Compound & Symmetry & Theory & Stiffness matrix element C44 [GPa] & Maximum local spin moment [μ_B] & experimental value \\
\hline
cobalt chloride (CoCl$_{2}$) & #164 & rVV10 & 7.06 & 2.505 & CoCl2 (rhombohedral, R-3m): ordered moment 3.1 μB (for Co, neutron diffraction) \\